First-principles data

clean amorphous InGaZnO<sub>4</sub> surface, surface Ga atom (bonded to 4 O, and to N of the adsorbate; 1.7 Å below the adsorbate-free surface's top heavy atom) beside intact adsorbed ZrCp(NMe2)3, adsorption density 0.86 nm⁻² by PBEsol ΔSCF on r²SCAN+rVV10 geometries (remark: its lab check passed, but had no case like this; one small patch, and a learned potential made the glass; its calibration, in a metal, may not carry over; at best metastable, as a reacted form is lower) => Ga 2p3/2 binding energy (referenced to the vacuum level of the adsorbate-free surface, calibrated to one measured line) 1122.55 eV